Simulation summary

DFT-r2SCAN gives Ru substituting for Al at the Σ5 (310)[001] symmetric tilt grain boundary in CsCl-type NiAl (one solute atom per 0.78 nm²) (remark: not checked against measurements) an energy change on moving the solute from a substitutional site in bulk NiAl to the most stable segregation site of -0.65 eV.